| Compound | Space group | Case | Functional | Remark | Substitution energy E_sub [eV] |
|---|---|---|---|---|---|
| rhombohedral NaHS | R3m | Te atom occupying a S lattice site (TeS), 1-in-12 replacement | mBEEF | doubtful: it includes the strain energy of another functional's geometry | 1.3 |
| monoclinic Cu2SiS3 | Cc | V substituting for Si, 1 in 6 | SOGGA | doubtful: it includes the strain energy of another functional's geometry | -0.1 |
| thortveitite-type Ca2As2O7 | - | S atom occupying an O lattice site (SO) (site 1 of 3), 1-in-21 replacement | DFT (PBEsol) | doubtful: the cell's symmetry or starting geometry may have kept it from a lower structure | 3.3 |
| cubic LaYRuPd | F-43m | Co atom occupying a Ru lattice site (CoRu), 1-in-8 replacement | r²SCAN+rVV10 | - | 0.8 |
| monoclinic Ca3Au9Sn2 | C2/m | Sc atom occupying a Ca lattice site (ScCa) (18-fold site), 1-in-6 replacement | MACE-MPA-0 (machine-learned potential) | - | -0.1 |
| stannite Cu2CdGeSe4 | - | Sc atom occupying a Cd lattice site (ScCd), 1-in-5 replacement | r2SCAN meta-GGA | - | -1.6 |
| triclinic Ga6N2PAs3 | P1 | O atom occupying a N lattice site (ON) (site 2 of 2), 1-in-4 replacement | DFT-LDA | doubtful: it includes the strain energy of another functional's geometry | -1.8 |
| enargite-type Cu3SbS4 | - | F atom occupying a S lattice site (FS) (site 3 of 3), 1-in-16 replacement | r2SCAN meta-GGA | - | -2.0 |